{"compound": "gas-phase dissociation Si(NMe2)2(OiPr)⁺ → Si(NMe2)(OiPr) + NMe2⁺", "method": "ωB97M-V//ωB97X-D3(BJ)", "remark": "not checked against measurements; a ground state's spin is unsure; the ion is taken intact, though it has a lower isomer", "dissociation energy at 0 K [eV]": 5.51}
{"compound": "gaseous AlCl3", "method": "ωB97M-V//r2SCAN+rVV10", "remark": "only r2SCAN+rVV10 has a lab check's verdict", "dimerization energy per dimer, negative if bound [eV]": -1.37}
{"compound": "amorphous HfO₂ MIM capacitor with W(110) electrodes", "system": "Hf atom (bonded to 5 O at 2.05 to 2.20 Å and 1 W at 2.83 Å; 2.6 Å into the amorphous HfO2 from the electrode's outer plane) in a stack", "method": "r2SCAN ΔSCF", "remark": "atoms' shifts narrowly missed their lab check; one small model of the interface; the stack has a lower, rebuilt form; a final state screened by an electron from the metal, up to 1 eV under the poorly screened one; the shift's zero is unsure by a few tenths of an eV; the frozen core made Hf's shifts 21% too large in test molecules", "Hf 4f core-level shift with respect to the mean binding energy in a-HfO₂ 3–5.5 Å from the metal [eV]": -1.00}
{"compound": "OsAl", "space_group": "Pm-3m, no. 221", "system": "H bound to the Al vacancy", "method": "RPBE on rescaled r2SCAN geometries", "remark": "not checked against measurements; the lone vacancy reconstructs, with one Os atom moved from its own site to a site of Al", "log10 of the vacancy-to-host-atom ratio at which half of the hydrogen is trapped at 100 °C": -11.8, "log10 of the vacancy-to-host-atom ratio at which half of the hydrogen is trapped at 400 °C": -6.5, "log10 of the vacancy-to-host-atom ratio at which half of the hydrogen is trapped at 800 °C": -4.1}